Ni1 Sc1 Y2 Zn2 (P2/m, monoclinic) by vdW-DF-cx (remark: doubtful: it includes the strain energy of another functional's geometry) => Sc3NiZn2–Y3NiZn2 mixing energy (Cmmm endmembers as reference) 28.07 meV atom⁻¹